Calculations on TiWMoReS8 (Pmm2) with DFT (PBE) (remark: doubtful: it includes the strain energy of another functional's geometry) yield a formation enthalpy of -0.86 eV per atom.
With PET-OMat-S+D3(BJ) (machine-learned potential), we obtain for BiSb₃S₄Br₄ (Pm) a Voigt–Reuss–Hill shear modulus of 12.20 GPa, an isotropic Young's modulus in the Voigt–Reuss–Hill (VRH) scheme of 31.28 GPa, a frequency of the highest optical mode at Γ in the computed cell of 314.9 cm⁻¹, an energy relative to the composition-weighted average of SbSBr and BiSBr in their Pnma forms of 0.73 meV per atom and an isotropic Poisson ratio (VRH) of 0.282.
With vdW-DF-C09, we obtain for the GeSiO₄(001) surface (P2₁) (14.1 Å thick film) an IP of 7.97 eV.
Calculations on the Ga₄P₂AsSb(112̄0) surface (R3m) (8.1 Å thick film) with MACE-MPA-0 (machine-learned potential) yield a surface formation energy of 0.50 J m-2.
Calculations on the (110) surface of TiCoBi (F-43m) (4.2 Å film) with DFT (PBEsol) yield an IP of 4.13 eV.
Calculations on a sheet of Hf₃S₂Se₂Te₂ (C2/m) (N = 2 layers) with rev-vdW-DF2 yield a calculated band gap E_g of 0.00 eV.
With DFT (PBEsol), we obtain for the Fe₂CoNi(110) surface (Pmmm) (6.2 Å thick film) a density of states within about 0.2 eV of the Fermi energy of 0.904 states/eV per atom, a spin polarisation near the Fermi level of -71.68 % and a largest local magnetic moment (spin contribution) of 2.874 μ_B.
With AM05, we obtain for a (010) slab of NiSi (nickel monosilicide) (Pmmn) (6.5 Å thick film) a DOS(E_F) of 0.344 states/eV per atom.
Calculations on a sheet of Bi₃SbSeSTe₄ with revPBE (remark: doubtful) yield an IP of 5.13 eV.
Calculations on Al5P3As2 (R3m) with MACE-MPA-0 (machine-learned potential) yield a cell volume per atom of 21.7 Å³ per atom.
Calculations on KCuBi₂O₆ (R32) with DFT (PBE) yield a magnetic moment per atom of 0.02 μB per atom.
Calculations on the In₄AlP₃As₂(112̄0) surface (R3m) (4.2 Å thick film) with r²SCAN+rVV10 yield a conduction band minimum below the vacuum level of 3.59 eV.
Calculations on TaW₃Ag (Cm) with EAM (force field) yield a compression modulus of 225 GPa.
In the lab, bulk C (diamond, Fd-3m) shows a band gap of 5.5 eV (300 K). Calculations on a (110) slab of C (carbon) (Fd3̄m) (3.8 Å film with H-terminated surfaces) with HSE06 hybrid DFT yield a calculated band gap E_g of 3.58 eV.
Calculations on a neutral Li-site vacancy (V_{Li}) (6-fold site) in Li₄AgF₅ (C2/m) (30 atoms/cell) with DFT (PBE) yield a calculated largest eigenvalue gap in the neighborhood of the Fermi level of 3.075 eV and a calculated electronic gap between occupied and empty levels of 0.000 eV.
Calculations on La₂Sn (P6₃/mmc) with DFT (PBE) yield a density of states within about 0.2 eV of the Fermi energy of 1.753 states/eV per atom.
Calculations on GaAlAs₂ (P1) with r2SCAN meta-GGA yield a lattice parameter a of 4.013 angstrom, a cell length b of 6.946 angstrom and a unit-cell parameter c of 6.946 angstrom.
With PBEsol+D3(BJ), we obtain for Cd4Te3S (P-43m) (remark: doubtful: it includes the strain energy of another functional's geometry) an energy relative to the composition-weighted average of CdS and CdTe in their F4̄3m forms of 24.83 meV per atom.
Calculations on In₃AlSb₂As₂ (Pmm2) with PBEsol+D3(BJ) (remark: doubtful: it includes the strain energy of another functional's geometry) yield an energy relative to the composition-weighted average of In₃AlSb₄ and In₃AlAs₄ in their Pmm2 forms of 23.79 meV per atom.
With PET-MAD-S 1.6 (machine-learned potential), we obtain for Pb5S3Se2 (Imm2) a cell volume per atom of 28.0 Å³ per atom.
In the lab, SiO2 (amorphous, fused silica) shows a band gap of 9.0 eV (298 K). With HSE06 hybrid DFT, we obtain for alpha-cristobalite silica a calculated band gap E_g of 7.40 eV.
With DFT (PBE), we obtain for the (100) surface of Ti4O5 (I4/m) (10.0 Å film) a surface formation energy of 1.20 J m-2.
Calculations on a neutral Ge vacancy in TiGeO4 (Cmmm) (24-atom cell) with DFT-LDA yield a total magnetic moment per cell of 4 μ_B and a largest local magnetic moment (spin contribution) of 1.040 μ_B.
With DFT (PBEsol), we obtain for Mg2PtAg (P4/mmm) a c13 of 90.31 GPa, a c33 of 96.12 GPa, a c44 of 68.37 GPa and an isotropic Poisson ratio (VRH) of 0.375.
Calculations on Sn₂Si₅C (P4̄2m) with DFT (PBEsol) yield a density of states within about 0.4 eV of the Fermi energy of 0.334 states/eV per atom and a frequency of the highest optical mode at Γ in the computed cell of 559.4 cm⁻¹.
Calculations on Ti₄GeSi₇ (C2) with DFT (PBEsol) yield a density of states within about 0.4 eV of the Fermi energy of 0.355 states/eV per atom.
Calculations on a neutral Cd self-interstitial (Cdᵢ) in Mg₂CdZn₂O₅ (Cm) (30-atom host supercell, chemical potentials taken from the elemental phases) with PET-MAD-S 1.6 (machine-learned potential) (remark: doubtful: a label or description may not fit the structure that was computed) yield a defect formation energy of 2.63 eV.
Calculations on the Cu₂InGaO₄(112̄0) surface (P3̄m1) (7.8 Å thick film) with DFT (PBEsol) yield a surface formation energy of 0.85 J m-2.
With MACE-MPA-0 (machine-learned potential), we obtain for ZrTi₃Pd₄Sn₄ (P4̄3m) a cell volume per atom of 20.4 Å³ per atom.
With DFT (PBE), we obtain for the (100) surface of Hf3Zr2N5 (C2/m) (4.7 Å film) a calculated band gap E_g of 0.00 eV.
With SevenNet-l3i5 (machine-learned potential), we obtain for Cd₃HgS₄ (Cm) a cell volume per atom of 26.5 Å³ per atom.
Calculations on a substitutional Ge impurity at the Si site (Ge_{Si}) in FeSi-type ruthenium monosilicide (substituted fraction x = 1/16) with DFT-LDA (remark: doubtful: it includes the strain energy of another functional's geometry) yield a ΔE_sub of 0.84 eV.